First-principles data

| Compound | Symmetry | System | Method | Result |
|---|---|---|---|---|
| tetragonal Mg-Pt compound MgPt | P4/mmm | - | r2SCAN | electric field gradient V_zz at Pt 20.3 ×10²¹ V/m²; EFG asymmetry parameter η at the Pt site 0.00 |
| orthorhombic Mg-Ir-Ga compound MgIrGa | I212121 | Ir-193 Mossbauer data | r2SCAN | quadrupolar splitting for Ir -4.63 mm/s; electric field gradient V_zz at Ir -30.0 ×10²¹ V/m²; EFG asymmetry parameter η at the Ir site 0.07 |